When In₂O₄₉P₁₂Si₂Ti₆ (R3̄) is calculated with hybrid DFT (HSE06), the calculated direct gap E_g^dir is 4.49 eV and the calculated band gap including spin-orbit coupling is 4.49 eV.

When LiMgRhH6 (P-43m) is calculated with DFT (r2SCAN), the calculated direct gap E_g^dir is 3.76 eV.